First-principles data

DFT (PBEsol) predicts that the band of the skeletal bend at C bonded to Mo and O (mixed with the skeletal bend at Mo bonded to five C and O; the highest in wavenumber of 4 such; one mode per cell) at the reacting site after the step Mo(CO)6 → Mo(CO)5* + CO on α-cristobalite SiO2(101) with 4.9 single silanols per nm² (1.6 nm² cell) (remark: such values missed their lab check in r2SCAN+rVV10; the product may have lower forms) has a harmonic frequency of 601 1/cm.